{"formula": "SrIrPdGa2", "sg": "P4/nmm", "case": "193Ir Mössbauer spectrum", "xc": "r2SCAN", "Ir isomer shift δ (vs. Ir metal) [mm/s]": -0.24}
{"formula": "Sr3Ir4Zn4", "sg": "No. 217", "case": "Ir-193 Moessbauer spectrometry", "xc": "r2SCAN", "Ir isomer shift δ (vs. Ir metal) [mm/s]": 0.46}
{"formula": "Na2IrCuH6", "sg": "No. 164", "case": "Ir-193 Moessbauer spectrometry", "xc": "r2SCAN", "Ir isomer shift δ (vs. Ir metal) [mm/s]": 0.30}
{"formula": "La11Ir4In9", "sg": "No. 65", "case": "Ir-193 Moessbauer spectrometry", "xc": "r2SCAN", "Ir isomer shift δ (vs. Ir metal) [mm/s]": 1.94}